Simulation summary

crystal	case	theory	min. V-C distance (centre to ligand) [Å]	longest V(center)–C(ligand) distance [Å]	d(V–O) [Å]	Cp(centroid)–V–O angle [deg]
gaseous VCp(OH)⁺	triplet, cation of: (cyclopentadienyl)(hydroxo)vanadium	ωB97X-D3(BJ)	2.224	2.233	1.718	173